{"formula": "CrTiTe4", "sg": "C2/m", "xc": "r2SCAN+rVV10", "K0 [GPa]": 34}
{"formula": "Zr2FeRh", "sg": "P4/mmm", "xc": "r²SCAN", "K0 [GPa]": 150}
{"formula": "Cs3TlAu6S5", "sg": "P31m", "xc": "r2SCAN+rVV10", "K0 [GPa]": 16}
{"formula": "CaAgIn4", "sg": "Cmcm", "xc": "r²SCAN", "K0 [GPa]": 51}
{"formula": "Ba6PdPtAu", "sg": "P-31c", "xc": "r²SCAN", "K0 [GPa]": 20}
{"formula": "VRh6Zn5", "sg": "Cmmm", "xc": "r²SCAN", "K0 [GPa]": 206}
{"formula": "Ba3Sr4Sn4", "sg": "Immm", "xc": "r²SCAN", "K0 [GPa]": 26}
{"formula": "TaPt7", "sg": "C2/m", "xc": "r²SCAN", "K0 [GPa]": 274}
{"formula": "MgAgZn2", "sg": "Pmmn", "xc": "r²SCAN", "K0 [GPa]": 78}
{"formula": "VWSe4", "sg": "P-6m2", "xc": "r2SCAN+rVV10", "K0 [GPa]": 47}
{"formula": "pre-perovskite PbTiO3", "sg": "I4/m", "lab value": "PbTiO3 (tetragonal perovskite, P4mm): bulk modulus 82.4 GPa (Birch-Murnaghan fit, K0' assumed 4.0, X-ray diffraction compression)", "xc": "r²SCAN", "K0 [GPa]": 68}
{"formula": "VCoRu2", "sg": "P4/mmm", "xc": "r²SCAN", "K0 [GPa]": 263}